First-principles data

crystal; space group; theory; remark; enthalpy of mixing ΔH_mix from the I41/a end members BaWO4 and BaMoO4 [meV/atom]
ordered BaMo0.5W0.5O4; I-4; r²SCAN; doubtful: it includes the strain energy of another functional's geometry; 0.132